HSE06 predicts that Cs$_{2}$TlBiCl$_{6}$ (R$\bar{3}$, no. 148) has a calculated min. direct gap of 3.08 eV.
Boltzmann equation in r2SCAN, with Br's mass set to 35.5 gives SrBiO2Br (Cmcm) (temperature: 300, mass of: Br, mass: 35.5) a share of κ$_{lat}$ due to interband phonon tunnelling at room temperature (r2SCAN, Boltzmann equation, mass substitution on one element) of 4 %, a 4-phonon to total scattering rate ratio τ$_{4ph}$⁻¹/τ$_{tot}$⁻¹ for heat-carrying modes with one element's mass rescaled (phonon BTE, r2SCAN, 300 K) of 10 % and a κ-weighted median phonon MFP at room temperature with mass substitution on one element (Boltzmann transport, r2SCAN meta-GGA) of 19.9 nm.
PBEsol predicts that Ta$_{3}$CAs$_{2}$ (P6$_{3}$/mmc, no. 194) has a cell volume per atom of 14.9 Å3/atom.
r2SCAN predicts that PtBe$_{2}$ (Fm$\bar{3}$m, no. 225) has a calculated band-gap energy of 0.00 eV.